Simulation summary

Sn2GeSe6 (P-31m) / SevenNet-0+D3(BJ) (machine-learned potential) / bulk modulus: 22 GPa
Ga4Te5S (P1) / PET-OMAD-S (machine-learned potential) / bulk modulus: 27 GPa
Ge7C (P-43m) / LDA / bulk modulus: 89 GPa
Zr2CoNiSi4 (Pm) / PET-OMat-S (machine-learned potential) / bulk modulus: 129 GPa